HCO adsorbed on Ir(111) precovered with 7.8 CO per nm² (1.03 nm² cell) was studied in rev-vdW-DF2 (remark: the layer rearranges into a higher form than its reference, and a lower one may exist), where its nearest surface Ir distance from adsorbate C equals 1.96 angstrom, its nearest surface Ir distance from adsorbate O equals 2.18 angstrom, its d_C–H of the adsorbed species equals 1.11 angstrom and its d_C–O of the adsorbed species equals 1.26 angstrom.